Computed values

strained cells' levels (r2SCAN, without spin-orbit coupling) run on In2TeS2 (space group I41md) finished: holes' deformation potential = 0.6 eV
strained cells' levels (r2SCAN, without spin-orbit coupling) run on Mg2ZnS3 (space group Cmc21), temperature: 600, bands: hse06, carriers: holes, doping: 19 finished: holes' deformation potential = 2.2 eV
strained cells' levels (r2SCAN, without spin-orbit coupling) run on AgHg2AlTe4 (space group I-42m) finished: holes' deformation potential = 2.4 eV
strained cells' levels (r2SCAN, without spin-orbit coupling) run on ordered Mg0.8Zn0.2Se (space group R3m) finished: holes' deformation potential = 2.4 eV
strained cells' levels (r2SCAN, without spin-orbit coupling) run on AsBiOSr4 (space group I4mm) finished: holes' deformation potential = 3.4 eV
strained cells' levels (r2SCAN, without spin-orbit coupling) run on S3SnSr (space group Pnma) finished: holes' deformation potential = 1.1 eV
strained cells' levels (r2SCAN, without spin-orbit coupling) run on K3AsSe3 (space group P213) finished: holes' deformation potential = 1.2 eV
strained cells' levels (r2SCAN, without spin-orbit coupling) run on ordered InAs0.5P0.5 (space group I-42d) finished: holes' deformation potential = 1.7 eV
strained cells' levels (r2SCAN, without spin-orbit coupling) run on KSi (space group I41/acd) finished: holes' deformation potential = 1.3 eV
strained cells' levels (r2SCAN, without spin-orbit coupling) run on SeSi (space group P21/c), temperature: 600, bands: hse06, carriers: holes, doping: 19 finished: holes' deformation potential = 2.3 eV
strained cells' levels (r2SCAN, without spin-orbit coupling) run on BiInTe (space group Pnma) finished: holes' deformation potential = 1.9 eV
strained cells' levels (r2SCAN, without spin-orbit coupling) run on O6ScY3 (space group R3), temperature: 600, bands: hse06, carriers: holes, doping: 19 finished: holes' deformation potential = 2.3 eV
strained cells' levels (r2SCAN, without spin-orbit coupling) run on CdCu2Se2SiTe2 (space group Fmm2) finished: holes' deformation potential = 1.9 eV
strained cells' levels (r2SCAN, without spin-orbit coupling) run on AgGaTe2 (space group I-42d) finished: holes' deformation potential = 2.8 eV
strained cells' levels (r2SCAN, without spin-orbit coupling) run on AsSe2 (space group P21), temperature: 600, bands: hse06, carriers: holes, doping: 19 finished: holes' deformation potential = 1.9 eV
strained cells' levels (r2SCAN, without spin-orbit coupling) run on wurtzite-stannite CdCu2S4Si, temperature: 300, bands: hse06, carriers: holes, doping: 19 finished: holes' deformation potential = 1.2 eV